Calculated properties

## monoclinic CuBiS₃ [C2/m, #12], under 6 GPa
PET-OMAD-S (machine-learned potential) results
enthalpy relative to the R-3c structure: -141.3 meV/atom

## LaLuO3 [Pnma], at 4 GPa
PBEsol+D3 results
enthalpy relative to the R-3c structure: -52.13 meV/atom

## LiNbO3 [C2/m], at 12 GPa
r2SCAN results
remark: doubtful: it includes the strain energy of another functional's geometry
enthalpy relative to the R-3c structure: 94.04 meV/atom

## LiNbS3 [Cc], at 16 GPa
PET-OMAD-S (machine-learned potential) results
enthalpy relative to the R-3c structure: -143.3 meV/atom

## rhombohedral Y₂O₃ [R3̄, #148], under 2 GPa
SevenNet-0 (machine-learned potential) results
enthalpy relative to the R-3c structure: 74.51 meV/atom

## Sc2O3 [R-3], at 4 GPa
PET-MAD-S 1.6 (machine-learned potential) results
enthalpy relative to the R-3c structure: 83.57 meV/atom